Calculated properties

Calculations on a neutral Al atom interacting with a neutral Bi atom in vacuum (lowest electronic state found, relative to the separate atoms) with scalar-relativistic Hartree-Fock (remark: not checked against measurements; lacks spin-orbit coupling, which matters here) yield an interatomic potential at 1.6 Å of 14.05 eV, an interatomic potential at 1.8 Å of 6.734 eV, an interatomic potential at 2 Å of 2.886 eV, an interatomic potential at 2.2 Å of 0.861 eV and an interatomic potential at 2.4 Å of 0.025 eV.
Calculations on an isolated pair of neutral Cr and Ge atoms (lowest electronic state found, relative to the separate atoms) with scalar-relativistic PBE0 (remark: not checked against measurements) yield an interatomic potential at 0.25 Å of 8205.2 eV, an interatomic potential at 0.3 Å of 5327.2 eV, an interatomic potential at 0.35 Å of 3662.3 eV, an interatomic potential at 0.4 Å of 2554.9 eV, an interatomic potential at 0.45 Å of 1764.4 eV and an interatomic potential at 0.5 Å of 1249.4 eV.
With scalar-relativistic PBE0, we obtain for a neutral Sc atom interacting with a neutral Kr atom in vacuum (lowest electronic state found, relative to the separate atoms) (remark: not checked against measurements) an interatomic potential at 2 Å of 3.668 eV, an interatomic potential at 2.2 Å of 1.830 eV, an interatomic potential at 2.4 Å of 0.968 eV, an interatomic potential at 2.6 Å of 0.561 eV, an interatomic potential at 2.8 Å of 0.353 eV and an interatomic potential at 3 Å of 0.232 eV.
Calculations on a neutral B atom interacting with a neutral Ta atom in vacuum (lowest electronic state found, relative to the separate atoms) with scalar-relativistic Hartree-Fock (remark: not checked against measurements; lacks spin-orbit coupling, which matters here) yield an interatomic potential at 0.7 Å of 189.7 eV, an interatomic potential at 0.8 Å of 112.8 eV, an interatomic potential at 0.9 Å of 67.64 eV, an interatomic potential at 1 Å of 41.30 eV, an interatomic potential at 1.1 Å of 25.83 eV and an interatomic potential at 1.2 Å of 16.04 eV.
Calculations on a neutral Co atom interacting with a neutral W atom in vacuum (lowest electronic state found, relative to the separate atoms) with scalar-relativistic MP2 (remark: not checked against measurements; lacks spin-orbit coupling, which matters here; far from CCSD(T), as second order isn't enough) yield an interatomic potential at 1.3 Å of 19.36 eV, an interatomic potential at 1.4 Å of 8.141 eV, an interatomic potential at 1.5 Å of 2.045 eV, an interatomic potential at 1.6 Å of -1.679 eV and an interatomic potential at 1.8 Å of -3.732 eV.
Calculations on a neutral He atom interacting with a neutral Na atom in vacuum (lowest electronic state found, relative to the separate atoms) with scalar-relativistic ωB97M-V (remark: not checked against measurements) yield an interatomic potential at 0.05 Å of 4641.2 eV, an interatomic potential at 0.07 Å of 2992.2 eV, an interatomic potential at 0.1 Å of 1815.4 eV, an interatomic potential at 0.125 Å of 1291.7 eV, an interatomic potential at 0.15 Å of 956.4 eV and an interatomic potential at 0.2 Å of 565.8 eV.
Calculations on an isolated pair of neutral Cl and Bi atoms (lowest electronic state found, relative to the separate atoms) with scalar-relativistic LDA (remark: not checked against measurements) yield an interatomic potential at 0.7 Å of 687.7 eV, an interatomic potential at 0.8 Å of 419.7 eV and an interatomic potential at 0.9 Å of 265.4 eV.
With scalar-relativistic PBE0, we obtain for a neutral N atom interacting with a neutral Si atom in vacuum (lowest electronic state found, relative to the separate atoms) (remark: not checked against measurements; the basis may hold a barely bound electron too tightly) an interatomic potential at 0.15 Å of 3887.7 eV.
Calculations on a neutral He atom interacting with a neutral In atom in vacuum (lowest electronic state found, relative to the separate atoms) with scalar-relativistic Hartree-Fock (remark: not checked against measurements) yield an interatomic potential at 0.3 Å of 863.9 eV, an interatomic potential at 0.35 Å of 595.4 eV, an interatomic potential at 0.4 Å of 420.2 eV, an interatomic potential at 0.45 Å of 304.1 eV, an interatomic potential at 0.5 Å of 225.9 eV and an interatomic potential at 0.6 Å of 133.5 eV.
With scalar-relativistic r2SCAN, we obtain for an isolated pair of neutral Mg and S atoms (lowest electronic state found, relative to the separate atoms) (remark: not checked against measurements) an interatomic potential at 0.4 Å of 934.8 eV, an interatomic potential at 0.45 Å of 719.5 eV, an interatomic potential at 0.5 Å of 539.3 eV, an interatomic potential at 0.6 Å of 302.2 eV, an interatomic potential at 0.7 Å of 178.4 eV and an interatomic potential at 0.8 Å of 111.3 eV.
Calculations on a neutral S atom interacting with a neutral Ar atom in vacuum (lowest electronic state found, relative to the separate atoms) with scalar-relativistic MP2 (remark: not checked against measurements) yield an interatomic potential at 0.7 Å of 282.5 eV, an interatomic potential at 0.8 Å of 192.4 eV, an interatomic potential at 0.9 Å of 127.8 eV, an interatomic potential at 1 Å of 82.07 eV, an interatomic potential at 1.1 Å of 52.06 eV and an interatomic potential at 1.2 Å of 32.96 eV.
Calculations on an isolated pair of neutral Kr and Nb atoms (lowest electronic state found, relative to the separate atoms) with scalar-relativistic Hartree-Fock (remark: not checked against measurements) yield an interatomic potential at 1.3 Å of 64.39 eV, an interatomic potential at 1.4 Å of 44.82 eV, an interatomic potential at 1.5 Å of 31.44 eV, an interatomic potential at 1.6 Å of 22.11 eV, an interatomic potential at 1.8 Å of 10.91 eV and an interatomic potential at 2 Å of 5.312 eV.
With scalar-relativistic LDA, we obtain for a neutral Tc atom interacting with a neutral Hg atom in vacuum (lowest electronic state found, relative to the separate atoms) (remark: not checked against measurements) an interatomic potential at 0.4 Å of 7797.4 eV, an interatomic potential at 0.45 Å of 5429.5 eV, an interatomic potential at 0.5 Å of 3874.2 eV, an interatomic potential at 0.6 Å of 2125.6 eV, an interatomic potential at 0.7 Å of 1232.5 eV and an interatomic potential at 0.8 Å of 726.2 eV.
Calculations on a neutral O atom interacting with a neutral Mn atom in vacuum (lowest electronic state found, relative to the separate atoms) with scalar-relativistic Hartree-Fock (remark: not checked against measurements) yield an interatomic potential at 0.4 Å of 836.4 eV, an interatomic potential at 0.45 Å of 601.9 eV, an interatomic potential at 0.5 Å of 429.4 eV, an interatomic potential at 0.6 Å of 221.2 eV, an interatomic potential at 0.7 Å of 120.0 eV and an interatomic potential at 0.8 Å of 69.21 eV.
Calculations on a neutral Be atom interacting with a neutral Br atom in vacuum (lowest electronic state found, relative to the separate atoms) with scalar-relativistic PBE0 (remark: not checked against measurements) yield an interatomic potential at 0.1 Å of 9749.8 eV, an interatomic potential at 0.125 Å of 6755.6 eV, an interatomic potential at 0.15 Å of 4883.1 eV, an interatomic potential at 0.2 Å of 2788.9 eV, an interatomic potential at 0.25 Å of 1755.7 eV and an interatomic potential at 0.3 Å of 1194.8 eV.
With scalar-relativistic r2SCAN, we obtain for an isolated pair of neutral As and Cs atoms (lowest electronic state found, relative to the separate atoms) (remark: not checked against measurements) an interatomic potential at 1.3 Å of 68.20 eV, an interatomic potential at 1.4 Å of 46.62 eV, an interatomic potential at 1.5 Å of 31.65 eV, an interatomic potential at 1.6 Å of 21.30 eV, an interatomic potential at 1.8 Å of 9.363 eV and an interatomic potential at 2 Å of 3.875 eV.